DFT results

[r2SCAN] CuTiBaAs2 (I-4m2, tetragonal): unscreened plasma frequency = 2.17 eV, Fermi velocity vF (rms) = 2.59 ×10⁵ m/s, ρλ = 29.1 ×10⁻¹⁶ Ω m², minimum unscreened plasma frequency = 1.53 eV, largest principal value of ωp = 2.43 eV, ρλ product along the best axis = 23.3 ×10⁻¹⁶ Ω m²
[r2SCAN] Pt6RhW (I4/mmm, tetragonal): ρλ along the worst axis = 13.5 ×10⁻¹⁶ Ω m²
[r2SCAN] WMnB2 (Amm2): G = 200 GPa, tensile modulus = 483 GPa, Poisson's ratio = 0.21, density = 11.3 g/cc, bulk modulus B = 276 GPa, universal anisotropy index A^U = 0.06
[r2SCAN] Pb2Rb2Ge2O7 (P-3m1, trigonal): mean atomic volume = 18.6 Å³ per atom